{"compound": "PbTe (lead telluride)", "space_group": "P63/mmc, No. 194", "system": "(010) surface plane, 11.6 Å thick film", "expt.": "PbTe (Fm-3m): ionisation energy 5 eV (photoemission threshold)", "method": "HSE06", "ionization energy [eV]": 4.98}
{"compound": "SbAsP2", "space_group": "P1", "system": "sheet, 2 layers", "method": "PBE+D3", "remark": "doubtful", "ionization energy [eV]": 3.78}
{"compound": "AlN (aluminum nitride)", "system": "(10-10) surface plane, 5.4 Å thick film", "expt.": "AlN (P63mc): ionisation energy 9.5 eV (air-exposed epitaxial film, unchanged after sputter and anneal, synchrotron ARUPS)", "method": "PBE", "ionization energy [eV]": 5.66}
{"compound": "(001) KSbO2 surface", "space_group": "C2/c, No. 15", "system": "9.2 Å thick film", "method": "PBE+D3(BJ)", "ionization energy [eV]": 4.39}
{"compound": "MgZnSSe", "space_group": "P3m1", "system": "(11-20) surface, 8.1 Å film", "method": "PBE", "ionization energy [eV]": 6.16}
{"compound": "(11-20) ordered Mg0.25Zn0.75O surface", "space_group": "P3m1, No. 156", "system": "8.2 Å thick film", "method": "PBE", "ionization energy [eV]": 5.86}
{"compound": "(010) monoclinic HfO2 surface", "system": "5.2 Å thick film", "method": "PBEsol", "ionization energy [eV]": 3.86}
{"compound": "SnBiSbTe4", "space_group": "R-3m, No. 166", "system": "atomically thin sheet, N = 2 layers", "method": "rVV10", "ionization energy [eV]": 5.00}
{"compound": "wurtzite AlP", "space_group": "P63mc", "system": "(10-10) surface, 6.6 Å film", "method": "PBE+D3", "ionization energy [eV]": 5.73}
{"compound": "CdI2-type HfSe2", "system": "atomically thin sheet, 1-layer-thick film", "method": "LDA", "ionization energy [eV]": 5.67}
{"compound": "(010) α-CaH2 surface", "system": "5.3 Å thick film", "method": "HSE06@PBE", "ionization energy [eV]": 5.16}
{"compound": "(010) ordered AlP0.75As0.25 surface", "space_group": "Cm, No. 8", "system": "3.9 Å thick film", "method": "rSCAN", "ionization energy [eV]": 6.23}